Computed values

Formula, System, Functional, Remark, Result
(101) surface of α-cristobalite SiO2 with 4.9 Q³ silanols per nm², "reaction O-AlMeCl* + N2O → O-AlCl(OMe)* + N2 (oxidant's insertion; following O-H* + AlMe2Cl → O-AlMeCl* + CH4; the grafted Al is bonded to one O and one OH of the surface), lateral cell size 1.63 nm²", r2SCAN+rVV10, -, length of the newly formed Al–O bond in the product 1.72 Å; length of the newly formed C–O bond in the product 1.42 Å
hydroxylated α-Al2O3(0001) surface with 15.3 nm⁻² of bridging OH, "reaction O-H* + AlHMe2 → O-AlMe2* + H2 (first ligand exchange), lateral cell size 1.37 nm²", r2SCAN+rVV10, other bonds change too, length of the newly formed Al–O bond in the product 1.77 Å